Simulation summary

Si, complex of Pt at a substitutional site and an interstitial C atom (Pt_Si–C_i), overall spin moment 1 μB when the defect charge is +1, 0 μB when it is 0, metastable arrangement when it is 0 / HISS (remark: the same atoms are lower as another defect; a lower electronic state was found; such values missed their lab check) / vertical photoluminescence energy for electron capture at charge +1: 0.68 eV / E_opt (vertical), electron photoionization to the conduction band from charge 0: 0.91 eV / vertical PL energy, valence band hole captured by the defect at q = 0: 0.51 eV / Franck-Condon photoionization energy for hole release from charge +1: 0.75 eV
monoclinic HfO2, complex of a substitutional Y impurity at the Hf site and an interstitial H atom (Y_Hf–H_i), μ_tot(q = +1) = 1 μB, μ_tot(q = 0) = 0 μB / DD-r2SCAN (remark: such values missed their lab check) / vertical photoluminescence energy for electron capture at charge +1: 4.41 eV
ordered Hf0.5Zr0.5O2 [Pc], complex of a substitutional W impurity at the Hf site and an interstitial H atom (W_Hf–H_i), overall spin moment 2 μB when the defect charge is -1, 1 μB when it is -2, metastable arrangement when it is -1 / DD-r2SCAN (remark: the host also self-traps holes; such values missed their lab check) / vertical PL energy, valence band hole captured by the defect at q = -2: 3.74 eV / Franck-Condon photoionization energy for hole release from charge -1: 6.23 eV
monoclinic ZrO2 [P21/c], substitutional Se impurity at the O site (SeO), O site type: 3 × Zr at mean 2.09 Å, spin polarization 0 μB at q = +4 and 1 μB at q = +3, metastable minimum used for q = +4 / r²SCAN (remark: it has rearranged away from the named sites; one charge is never the lowest (negative U); such energies were too low in their lab check) / vertical photoluminescence energy for electron capture at charge +4: 1.40 eV
quartz (SiO2) [P3221], complex of a substitutional Zr impurity at the Si site and a vacant Si site (ZrSi–VSi), μ_tot(q = 0) = 0 μB, μ_tot(q = -1) = 1 μB / HSE06 (remark: a lower electronic state was found; such energies were too low in their lab check) / vertical photoluminescence energy for electron capture at charge 0: 0.29 eV / E_opt (vertical), electron photoionization to the conduction band from charge -1: 7.80 eV / Franck-Condon photoionization energy for hole release from charge 0: 7.53 eV
argutite (GeO2), substitutional Ag impurity at the Ge site (AgGe), μ_tot(q = 0) = 1 μB, μ_tot(q = -1) = 2 μB / r²SCAN (remark: such energies were too low in their lab check) / vertical photoluminescence energy for electron capture at charge 0: 0.79 eV / E_opt (vertical), electron photoionization to the conduction band from charge -1: 2.37 eV / vertical PL energy, valence band hole captured by the defect at q = -1: 0.14 eV / Franck-Condon photoionization energy for hole release from charge 0: 1.71 eV
hexagonal La2O3, substitutional N impurity at the O site (NO), overall spin moment 0 μB when the defect charge is +1, 1 μB when it is 0, metastable arrangement when it is 0 / r²SCAN (remark: one charge is never the lowest (negative U); the host also self-traps holes; such energies were too low in their lab check) / vertical PL energy, valence band hole captured by the defect at q = 0: 2.57 eV
monoclinic Ga2O3, complex of a substitutional Mg impurity at the Ga site and a vacant Ga site (MgGa–VGa), first Ga site 4-coordinate by O, mean 1.84 Å, second Ga site 6-coordinate by O, mean 2.00 Å, spin-only moments 2 μB (charge -2) and 1 μB (charge -3), charge -3 in a higher-lying local minimum / HISS (remark: the pair isn't bound at some charges; its two charges lie on unlike sites; such values missed their lab check) / vertical photoluminescence energy for electron capture at charge -2: 0.65 eV / E_opt (vertical), electron photoionization to the conduction band from charge -3: 3.48 eV